We ran scalar-relativistic r²SCAN on the selenium–barium neutral-atom pair in isolation (Φ = V/VC, with VC the bare-nucleus Coulomb repulsion, lowest electronic state found) (remark: not checked against measurements) and found that its screening function at r = 2.2 Å is -0.000198 and its screening function at r = 2.4 Å is -0.000355.

When the cobalt–nickel neutral-atom pair in isolation (Φ = V/VC, with VC the bare-nucleus Coulomb repulsion, lowest electronic state found) is calculated with scalar-relativistic r²SCAN (remark: not checked against measurements; r2SCAN's free Co atom has a configuration that isn't the lowest in CCSD(T)), the screening function at r = 0.8 Å is 0.0145, the screening function at r = 0.9 Å is 0.00974, the screening function at r = 1 Å is 0.00639, the screening function at r = 1.1 Å is 0.00407, the screening function at r = 1.2 Å is 0.00257 and the screening function at r = 1.3 Å is 0.00159.

When an isolated pair of neutral Lu and Tl atoms (lowest electronic state found, the interaction energy over the bare nuclei's repulsion) is calculated with scalar-relativistic r²SCAN (remark: not checked against measurements; lacks spin-orbit coupling, which matters here), the screening function at r = 1.2 Å is 0.00191, the screening function at r = 1.3 Å is 0.00137, the screening function at r = 1.4 Å is 0.000989, the screening function at r = 1.5 Å is 0.000716, the screening function at r = 1.6 Å is 0.000515 and the screening function at r = 1.8 Å is 0.000258.

We ran scalar-relativistic r²SCAN on an isolated pair of neutral Ag and La atoms (lowest electronic state found, the interaction energy over the bare nuclei's repulsion) (remark: not checked against measurements) and found that its screening function at r = 0.35 Å is 0.0868, its screening function at r = 0.4 Å is 0.0691, its screening function at r = 0.45 Å is 0.0559, its screening function at r = 0.5 Å is 0.0457, its screening function at r = 0.6 Å is 0.0305 and its screening function at r = 0.7 Å is 0.0207.